Computed values

According to DD-RSH-CAM with spin-orbit coupling, KBiCl<sub>2</sub>F<sub>6</sub> in P6<sub>3</sub>/mmc has a calculated DD-RSH-CAM minimum direct gap minus fundamental gap of 0.00 eV. According to HSE06, N2S3Cl2 in P21 has a calculated smallest valence-to-conduction band separation at the same k-point of 2.44 eV. At the r²SCAN level, TiMn<sub>6</sub>Ge<sub>6</sub> in Cmm2 shows a formation energy per atom of -0.15 eV per atom. At the r²SCAN level, strontium tetraborate in Cm shows a G-modulus of 70 GPa and an E of 173 GPa.